Q: What does DFT-HSE06 give for the (100) surface of Pd3InSn (C2/m) (9.7 Å film) (remark: doubtful: it includes the strain energy of another functional's geometry)?
A: The surface formation energy is 0.9 J/m^2.

Task: estimate the DFT-PBEsol result for the (10-11) surface of α-quartz GeO2 (13.8 Å film).
Answer: surface formation energy 1.4 J/m^2

Q: What does DFT-PBEsol give for the (010) surface of SrCa2In2Ge (Cmcm) (5.8 Å film)?
A: The surface formation energy is 0.4 J/m^2.

Task: estimate the DFT-PBEsol result for the (100) surface of V5Al (Cmmm) (4.3 Å film).
Answer: surface formation energy 2.5 J/m^2

Task: estimate the DFT-PBEsol result for the (11-20) surface of HgZn2S3 (R3m) (5.8 Å film).
Answer: surface formation energy 0.4 J/m^2

Task: estimate the r2SCAN+D3(BJ) result for the (110) surface of ordered AlP0.5Sb0.5 (I-42d) (8.2 Å film).
Answer: surface formation energy 0.9 J/m^2

Task: estimate the MS-B86bl result for the (010) surface of Pd2In (Pnma) (10.4 Å film) (remark: doubtful: it includes the strain energy of another functional's geometry).
Answer: surface formation energy 1.3 J/m^2

Q: What does DFT-HSE06 give for the (001) surface of CaGa2Al (Pnma) (5.6 Å film) (remark: doubtful: it includes the strain energy of another functional's geometry)?
A: The surface formation energy is 0.9 J/m^2.

Task: estimate the SevenNet-0 (machine-learned potential) result for the (010) surface of Sr3Mg2Al4 (C2/m) (7.2 Å film).
Answer: surface formation energy 0.6 J/m^2

Q: What does r2SCAN+rVV10 give for the (100) surface of CaGa2Al2 (P4/nmm) (6.4 Å film) (remark: doubtful: it includes the strain energy of another functional's geometry)?
A: The surface formation energy is 1.0 J/m^2.

Task: estimate the PET-OMat-S (machine-learned potential) result for the (11-20) surface of PdAuNiSn2 (P3m1) (4.4 Å film).
Answer: surface formation energy 0.7 J/m^2

Q: What does rev-vdW-DF2 give for the (101) surface of CaPd2Au4 (I4/mmm) (12.7 Å film) (remark: doubtful: it includes the strain energy of another functional's geometry)?
A: The surface formation energy is 1.3 J/m^2.

Task: estimate the PET-OMat-S (machine-learned potential) result for the (010) surface of Pt5NiGeSi2 (Amm2) (17.3 Å film).
Answer: surface formation energy 1.4 J/m^2

Q: What does SCAN+rVV10 give for the (001) surface of α-Ta (4.9 Å film) (remark: doubtful: it includes the strain energy of another functional's geometry)?
A: The surface formation energy is 2.8 J/m^2.
Experiment gives Ta (Im-3m) a mean surface energy of 2.5 J/m² (at the melting point).

Q: What does DFT (LDA) give for the (110) surface of La3Au2As4 (C2/m) (7.9 Å film) (remark: doubtful: it includes the strain energy of another functional's geometry)?
A: The surface formation energy is 1.0 J/m^2.

Task: estimate the DFT-HSE06 result for the (110) surface of PdAl2 (Fm-3m) (6.2 Å film) (remark: doubtful: it includes the strain energy of another functional's geometry).
Answer: surface formation energy 1.4 J/m^2

Task: estimate the WC result for the (001) surface of MoSi2-type OsAl2 (16.6 Å film) (remark: doubtful: it includes the strain energy of another functional's geometry).
Answer: surface formation energy 2.1 J/m^2

Task: estimate the DFT-HSE06 result for the (110) surface of ScBiSe (P4/nmm) (5.4 Å film) (remark: doubtful: it includes the strain energy of another functional's geometry).
Answer: surface formation energy 0.4 J/m^2

Task: estimate the DFT-PBEsol result for the (100) surface of CaNbIr2Al (I-4m2) (6.2 Å film).
Answer: surface formation energy 1.7 J/m^2

Q: What does DFT (LDA) give for the (100) surface of AgSbS (Pnma) (6.2 Å film) (remark: doubtful: it includes the strain energy of another functional's geometry)?
A: The surface formation energy is 0.4 J/m^2.

Q: What does optB88-vdW give for the (11-20) surface of AuGaS2 (R-3m) (5.4 Å film) (remark: doubtful: it includes the strain energy of another functional's geometry)?
A: The surface formation energy is 0.5 J/m^2.

Q: What does DFT-r2SCAN give for the (110) surface of Ti2Mo2Ru (I4/mmm) (6.5 Å film)?
A: The surface formation energy is 2.8 J/m^2.

Task: estimate the HSEsol result for the (110) surface of Nb6CP2 (C2/m) (12.7 Å film) (remark: doubtful: it includes the strain energy of another functional's geometry).
Answer: surface formation energy 3.1 J/m^2

Task: estimate the DFT-HSE06 result for the (110) surface of LaY3In2 (Pmc21) (14.0 Å film) (remark: doubtful: it includes the strain energy of another functional's geometry).
Answer: surface formation energy 1.0 J/m^2

Task: estimate the DFT-HSE06 result for the (10-11) surface of Cu3Ge (P63/mmc) (12.2 Å film) (remark: doubtful: it includes the strain energy of another functional's geometry).
Answer: surface formation energy 1.3 J/m^2

Q: What does DFT (LDA) give for the (11-20) surface of SrAg2Zn (R3m) (6.8 Å film) (remark: doubtful: the cells may differ in a second way, such as a distortion that only some of them made, so their differences needn't come from the stated change)?
A: The surface formation energy is 1.1 J/m^2.

Task: estimate the MS-PBEl result for the (001) surface of Y2GaTe (Cmcm) (10.3 Å film) (remark: doubtful: it includes the strain energy of another functional's geometry).
Answer: surface formation energy 1.0 J/m^2

Q: What does DFT-PBEsol give for the (11-20) surface of K2Na2HgAs2 (R-3m) (13.3 Å film)?
A: The surface formation energy is 0.3 J/m^2.

Q: What does DFT-HSE06 give for the (0001) surface of Pd2Cu7 (P-31m) (12.5 Å film) (remark: doubtful: it includes the strain energy of another functional's geometry)?
A: The surface formation energy is 1.4 J/m^2.

Q: What does DFT-PBEsol give for the (010) surface of Au6Ag5Sn (C2/m) (13.1 Å film)?
A: The surface formation energy is 1.1 J/m^2.

Task: estimate the DFT-r2SCAN result for the (110) surface of Sn2HgS3 (I4/mmm) (11.5 Å film).
Answer: surface formation energy 0.0 J/m^2

Q: What does DFT-PBEsol give for the (010) surface of Li2TlCl3 (Immm) (12.8 Å film)?
A: The surface formation energy is 0.1 J/m^2.